Calculated properties

With r2SCAN+rVV10, we obtain for Ba₆GeP₂ (space group C2/m, monoclinic) a volume of 47 Å^3/atom.